crystal; case; method; remark; result
tantalum pentoxide (100) with an Y3Ge5(010) overlayer; -; r²SCAN+rVV10; -; "minimum atom–atom distance between film and substrate 2.21 angstrom; interfacial dipole shift -0.98 eV"
Mo(110)/4H-SiC(0001) interface with P on the Si site; 1.22 × 10¹⁴ atoms per square centimeter; HSE06 hybrid DFT; "a lone dopant may differ; an idealized interface; the same calculation in r2SCAN failed its lab check on Si and Ge"; "ΔE(X_Si, 4H-SiC bulk) vs. main interface site 1.93 eV; energy relative to the main interface site for a dopant substituting for Si in the 3rd atomic layer of 4H-SiC 0.70 eV; Si-substitutional impurity energy in the first 4H-SiC atomic layer at the interface, with the main interface site as zero 0.00 eV"
dicalcium germanide (011) contacted by chromium aluminum carbide (0001); -; r²SCAN+rVV10 with HSE06 band edges; this method failed a lab check: a barrier's change between two metals on one substrate; "n-type barrier height 0.69 eV; p-type barrier height 0.00 eV"
cuprous oxide (110)/cubic cadmium sulfide (110) junction; -; r²SCAN+rVV10 with HSE06 band edges; -; "Ev(Cu2O) - Ev(CdS) 0.79 eV; Ec(Cu2O) - Ec(CdS) 0.63 eV"
In substituting for Si at the NiSi(100)/Si(111) interface; 1.3 × 10¹⁴ atoms per square centimeter; r2SCAN meta-GGA; "the contact is strongly strained; an idealized interface; this method failed its lab check"; "site energy w.r.t. the main interface site (substitutional, bulk-like Si) 1.17 eV; relative energy ΔE (Si site, Si atomic layer 6, main interface site = 0) 0.95 eV; E_rel (substitutional, Si atomic layer 3, main interface site = 0) 0.51 eV; energy for Si-site substitution in the second atomic layer of Si with respect to the main interfacial site 0.04 eV; energy of the substitutional solute in the first atomic layer on the Si side, relative to the primary interface site 0.13 eV; energy at the Si site in the second atomic layer of NiSi relative to the main interface site 0.00 eV"
crystalline W3YN4 on amorphous zirconia, with 4.5 O/nm² at the interface; -; r2SCAN meta-GGA; "a learned potential made the glass; this method failed its lab check"; effective gate work function φm,eff 4.086 eV
titanium nitride (100) with a trigonal lanthanum oxide (0001) overlayer; -; r²SCAN+rVV10; this method missed its lab check; "bulk static dielectric constant of the film material along the film normal 24.9; bulk ε∞,zz of the film material (z along the film normal) 4.42"
amorphous SiO2/largely crystalline HfO2 with a mixed oxide layer of 75% Ac and 25% Y; -; r2SCAN meta-GGA; a learned potential made the glass; "threshold voltage shift -0.555 V; Δt (thickness added to the stack) 3.167 angstrom; energy difference ΔE per cation relative to the parent oxide crystal -0.505 eV"
zinc oxide/Zn0.875Mg0.125O interface, (0001) orientation, at the in-plane lattice constant of In0.125Ga0.875N; -; HSE06 + spin-orbit coupling; this method failed a lab check: barrier for holes; Ev(ZnO) - Ev(Mg0.125Zn0.875O) 0.103 eV
palladium thiophosphate (0001)/mercuric fluoride (111) junction; -; r²SCAN+rVV10 with HSE06 band edges; -; "Ev(Pd3P2S8) - Ev(HgF2) 1.27 eV; Ec(Pd3P2S8) - Ec(HgF2) 1.31 eV"
ZrZn2 on 6H-SiC(0001); -; r²SCAN with HSE06 band edges; this method failed its lab check; "n-type barrier height 0.70 eV; p-type barrier height 2.21 eV"
P63/mmc Lu(10-11) on I-42d CuAlSe2(101); -; r²SCAN+rVV10 with HSE06 band edges; this method failed a lab check: a barrier's change between two metals on one substrate; "n-type barrier height 0.57 eV; p-type barrier height 1.74 eV"